ilmenite-type LiNbO3, [1-100], [0001] shear strain component = +5.4%
functional: HSE06 hybrid DFT
calculated smallest direct gap: 5.586 eV
energy relative to the unstrained cell: 1.804 meV/atom
shear stress: 0.933 GPa
observed: unstrained LiNbO3 (R3c): smallest direct gap 4.0 eV (single crystal, 298 K, direct transition)

Sn3Sc2Se3Te3 (space group C2/m)
functional: HSE06 hybrid DFT
remark: doubtful: the gap is so narrow that the bands may be crossed or inverted
calculated smallest direct gap: 0.688 eV

CdBe4S3Te2 (space group Imm2)
functional: LAK
calculated smallest direct gap: 1.922 eV

C16H6S6 (space group C2/c), under 3 GPa
functional: HSE06+D3(BJ)
calculated smallest direct gap: 2.189 eV
hole mass (harmonic mean over directions): 0.926 m_e

CuCoSnSe4 (space group Imma)
functional: HSE12s
calculated smallest direct gap: 0.625 eV

WSn2S4Se2 (space group P-6m2)
functional: HSE06+D3(BJ)
calculated smallest direct gap: 1.287 eV

InGa7Te3Se5 (space group P3m1), -1.5% isotropic strain within the (0001) plane
functional: r²SCAN+rVV10
calculated smallest direct gap: 0.580 eV

ordered CdS0.5Se0.5 (space group Pmmn)
functional: HSE06 hybrid DFT
calculated smallest direct gap: 0.795 eV

silver aluminum gallium selenide (Ag2AlGaSe4) (space group I-4), under biaxial strain of +1.6% in the (001) plane, other dimensions fixed
functional: HSE06@PBE
calculated smallest direct gap: 1.685 eV

calcium hafnium lead oxide (CaHfPb2O6) (space group F-43m)
functional: HSEsol+SOC
calculated smallest direct gap: 3.898 eV
median energy of the optical transitions: 7.645 eV

CuAu-ordered GaP0.5As0.5 (space group P-4m2), +2% isotropic strain within the (001) plane
functional: HSE06@PBE
calculated smallest direct gap: 1.605 eV
observed: GaP0.5As0.5 (alloy, F-43m): smallest direct gap 2.04 eV (polycrystal, 1e+17 carriers per cm³, 300 K, electroreflectance)

anatase TiO2 (space group I41/amd), +1.5% shear strain between [001] and [110]
functional: HSE06 hybrid DFT
calculated smallest direct gap: 4.022 eV
energy relative to the unstrained cell: 0.419 meV/atom
shear stress: 0.787 GPa
observed: unstrained TiO2 (anatase, I41/amd): smallest direct gap 3.5 eV

lead mercury selenide (Pb5HgSe6) (space group C2/m), +0.75% isotropic strain within the (001) plane
functional: vdW-DF
calculated smallest direct gap: 1.034 eV

Ag2MgSiO4 (space group I-4)
functional: DD-RSH-CAM
calculated smallest direct gap: 4.283 eV

LiLa2O3H (space group Immm), [100], [010] shear strain component = +4.5%
functional: HSE06 hybrid DFT
calculated smallest direct gap: 4.020 eV
hole mass (harmonic mean over directions): 0.891 m_e
energy relative to the unstrained cell: 4.961 meV/atom
shear stress: 2.886 GPa

Ga3AlN3P (space group R3m), -1.5% biaxial strain in the (0001) plane, other dimensions held
functional: GW (G0W0 from HSE06)
calculated smallest direct gap: 1.273 eV